When the etch step (*Si)2(*SiCl)Si• + ClF3(g) → (*Si)2(*SiCl)SiF + ClF2(g) (the dangling bond taking F from ClF3) on Cl-terminated Si(100)-(2×1) (one Cl per dimer atom) (1.18 nm² slab model) is calculated with r2SCAN+rVV10 (remark: this method missed its lab check on barriers; no saddle was found; semilocal DFT tends to lower or remove radicals' barriers), the activation barrier (from the start of the path) is 0.00 eV.
When the etch step (*O)3Si(CF3) + H2O(g) → (*O)3Si(OH) + CHF3(g) (H2O replacing CF3) on hydroxylated α-cristobalite SiO2(101) (4.9 OH/nm², single silanols) (1.63 nm² slab model) is calculated with HSE06-D3(BJ)//r2SCAN+rVV10 with a CCSD(T) cluster correction (remark: r2SCAN+rVV10 missed its lab check on barriers; a higher saddle may lie on the way), the activation barrier (from the adsorbed state) is 1.83 eV, the transition-state energy (relative to the separated reactants) is 1.29 eV and the reverse barrier (from the adsorbed products) is 3.13 eV.
We ran rev-vdW-DF2//r2SCAN+rVV10 on the etch step F2(g) → F (on a further Ge) + F (on its neighbour Ge and a further Ge), with the surface's Ge-Ge parted (the first reaction of F2 near the Si-Ge back bond of (*Ge)2SiF2; once the site has reacted with 1 F2) on Si0.5Ge0.5(100)-(2×1), with one F on each dimer atom (at a site where one Ge atom starts bonded to Si at 2.37, Ge at 2.43, Ge at 2.44, Ge at 2.44 Å, 1.22 nm² cell) (remark: r2SCAN+rVV10 missed its lab check on barriers; another bond may react more easily; one random arrangement of the alloy) and found that its activation barrier (from the adsorbed state) is 0.04 eV, its transition-state energy (relative to the separated reactants) is -0.10 eV, its reverse barrier is 4.37 eV and its overall barrier (largest rise from any state to a later one) is 0.04 eV.